First-principles data

## TiWC₂ in P3m1
GGA-PBEsol results
volumetric mass density: 8.880 g cm⁻³
average nearest-neighbor distance ⟨d_NN⟩: 2.030 Å
lattice parameter a: 3.519 Å
lattice parameter c: 13.38 Å
average Ti-site bond length (4 nearest neighbors): 2.073 Å

## 4H-Ge in P63/mmc, at 8 GPa
GGA-PBEsol results
volumetric mass density: 5.819 g cm⁻³
average nearest-neighbor distance ⟨d_NN⟩: 2.375 Å
shortest Ge–X distance (X any atom): 2.373 Å
lab value: Ge (Fd-3m) at ambient pressure: density 5.33 g/cm³ (300 K)

## AgAl in R3̄m
GGA-PBE results
volumetric mass density: 6.599 g cm⁻³
average nearest-neighbor distance ⟨d_NN⟩: 2.811 Å
lattice parameter a: 2.964 Å
lattice parameter c: 13.38 Å
shortest Ag–X distance (X any atom): 2.811 Å

## Fe₂BaTe₃ in Cmcm
DFT-LDA results
volumetric mass density: 6.708 g cm⁻³
average nearest-neighbor distance ⟨d_NN⟩: 2.643 Å
lattice parameter a: 9.416 Å
b-axis length: 12.30 Å
lattice parameter c: 5.404 Å
average distance from the Te site to its first coordination shell: 2.523 Å

## Fe3PdN in Pm-3m, +2.4% biaxial strain in the (001) plane
GGA-PBE results
volumetric mass density: 8.089 g cm⁻³
average nearest-neighbor distance ⟨d_NN⟩: 2.095 Å
shortest center-to-vertex distance in the N coordination polyhedron: 1.893 Å
largest N–ligand distance in the first coordination shell: 1.975 Å
out-of-plane strain ε_⊥ for the (001) orientation: -1.847 %

## cubic HfPbO₃ in Pm3̄m
GGA-PBE results
volumetric mass density: 10.04 g cm⁻³
average nearest-neighbor distance ⟨d_NN⟩: 2.249 Å
lattice parameter a: 4.154 Å
average Hf-site bond length (6 nearest neighbors): 2.077 Å

## T′-phase CuEu₂O₄
GGA-PBEsol results
volumetric mass density: 8.112 g cm⁻³
average nearest-neighbor distance ⟨d_NN⟩: 2.133 Å
lattice parameter a: 3.866 Å
lattice parameter c: 11.82 Å
average Eu-site bond length (4 nearest neighbors): 2.283 Å
lab value: a = 3.903, c = 11.903 Å (T', ceramic, sintered 1000 C, argon annealed 875 C)

## NiCoW₂ in Pmmm
GGA-PBE results
volumetric mass density: 15.16 g cm⁻³
average nearest-neighbor distance ⟨d_NN⟩: 2.645 Å
lattice parameter a: 2.671 Å
b-axis length: 3.732 Å
lattice parameter c: 5.332 Å
average W-site bond length (12 nearest neighbors): 2.659 Å

## AlCo₂Y₂As in P4mm
GGA-PBE results
volumetric mass density: 5.951 g cm⁻³
average nearest-neighbor distance ⟨d_NN⟩: 2.589 Å
lattice parameter a: 4.079 Å
average distance from the Y site to its first coordination shell: 3.007 Å

## Ti₂SrBaO₆ in Pmm2
GGA-PBE results
volumetric mass density: 5.367 g cm⁻³
average nearest-neighbor distance ⟨d_NN⟩: 2.079 Å
lattice parameter a: 3.965 Å
b-axis length: 7.927 Å
average Sr-site bond length (4 nearest neighbors): 2.695 Å

## WFeBa₂O₆ in Fm3̄m, -1% biaxial strain in the (001) plane
GGA-PBEsol results
volumetric mass density: 7.769 g cm⁻³
average nearest-neighbor distance ⟨d_NN⟩: 2.131 Å
shortest center-to-vertex distance in the O coordination polyhedron: 1.939 Å
largest O–ligand distance in the first coordination shell: 2.130 Å
out-of-plane strain ε_⊥ for the (001) orientation: 1.075 %

## PbBeS2 in P3m1
rev-vdW-DF2 results
volumetric mass density: 5.416 g cm⁻³
average nearest-neighbor distance ⟨d_NN⟩: 2.349 Å
lattice parameter a: 3.623 Å
lattice parameter c: 15.12 Å
average distance from the Be site to its first coordination shell: 2.154 Å

## NbZrPb₂O₆ in P4mm
GGA-PBEsol results
volumetric mass density: 8.259 g cm⁻³
average nearest-neighbor distance ⟨d_NN⟩: 2.086 Å
lattice parameter a: 5.774 Å
lattice parameter c: 4.188 Å
shortest Pb–X distance (X any atom): 2.552 Å

## half-Heusler PtTiGe, +1.6% biaxial strain in the (001) plane
GGA-PBEsol results
volumetric mass density: 9.986 g cm⁻³
average nearest-neighbor distance ⟨d_NN⟩: 2.574 Å
shortest center-to-vertex distance in the Pt coordination polyhedron: 2.574 Å
largest Pt–ligand distance in the first coordination shell: 2.574 Å
out-of-plane strain ε_⊥ for the (001) orientation: -1.914 %

## TiSi3O8 in C2/m
GGA-PBE results
volumetric mass density: 4.146 g cm⁻³
average nearest-neighbor distance ⟨d_NN⟩: 1.798 Å
lattice parameter a: 8.639 Å
b-axis length: 5.554 Å
lattice parameter c: 4.343 Å
conventional unit-cell parameter β: 90.83 degrees

## CoP in P-6m2
r²SCAN results
volumetric mass density: 6.371 g cm⁻³
average nearest-neighbor distance ⟨d_NN⟩: 2.276 Å
lattice parameter a: 3.313 Å
lattice parameter c: 2.465 Å
shortest Co–X distance (X any atom): 2.276 Å
lab value: CoP (MnP type, Pnma): density 6.24 g/cm³

## Mg₄SSeTe₂ in Aem2
GGA-PBEsol results
volumetric mass density: 3.382 g cm⁻³
average nearest-neighbor distance ⟨d_NN⟩: 2.556 Å
lattice parameter a: 8.680 Å
b-axis length: 8.660 Å
lattice parameter c: 12.11 Å

## Hf₂BiKO₆ in Amm2
r²SCAN results
volumetric mass density: 8.306 g cm⁻³
average nearest-neighbor distance ⟨d_NN⟩: 2.129 Å
lattice parameter a: 8.236 Å
b-axis length: 5.764 Å
lattice parameter c: 5.904 Å
average Bi-site bond length (11 nearest neighbors): 2.799 Å

## Cu in Fm3̄m
GGA-PBEsol results
remark: doubtful
volumetric mass density: 9.302 g cm⁻³
lab value: density 8.96 g/cm³ (fc cubic, 293 K)

## Al₃Cu in P4/mmm
GGA-PBEsol results
volumetric mass density: 4.082 g cm⁻³
average nearest-neighbor distance ⟨d_NN⟩: 2.640 Å
lattice parameter a: 2.778 Å
lattice parameter c: 7.617 Å
shortest Cu–X distance (X any atom): 2.594 Å

## Ta₃W₄ in I4mm
GGA-PBEsol results
volumetric mass density: 18.03 g cm⁻³
average nearest-neighbor distance ⟨d_NN⟩: 2.693 Å
lattice parameter a: 2.693 Å
lattice parameter c: 32.45 Å
average Ta-site bond length (12 nearest neighbors): 2.918 Å

## Ga₂Mn₃Lu₃Si in P6̄, spins alternating (0001) planes
GGA-PBEsol results
volumetric mass density: 9.161 g cm⁻³
average nearest-neighbor distance ⟨d_NN⟩: 2.651 Å

## In₂Cd₃ in P3̄m1
GGA-PBE results
volumetric mass density: 7.017 g cm⁻³
average nearest-neighbor distance ⟨d_NN⟩: 3.033 Å
lattice parameter a: 4.844 Å
lattice parameter c: 6.602 Å
average distance from the Cd site to its first coordination shell: 3.204 Å

## beta-GaAlO₃
GGA-PBEsol results
volumetric mass density: 4.858 g cm⁻³
average nearest-neighbor distance ⟨d_NN⟩: 1.847 Å
lattice parameter a: 12.02 Å
b-axis length: 2.963 Å
lattice parameter c: 5.728 Å
conventional unit-cell parameter β: 104.2 degrees